Calculated properties

Within r2SCAN+rVV10, the etch step *TiBr3 + HBr(g) → *TiBr3-Br + H (on 1 O), where Br is shared with Ti (HBr splitting its H-Br bond; once the site has reacted with 3 HBr) on pristine anatase TiO2(001) (A = 1.28 nm² per surface cell) (remark: not checked against measurements; a higher saddle may lie on the way; the saddle covers only a later part of the step; the surface is metastable, as it has a lower form) is found to have an activation barrier (from an intermediate) of 1.10 eV and a transition-state energy (relative to the separated reactants) of 0.03 eV.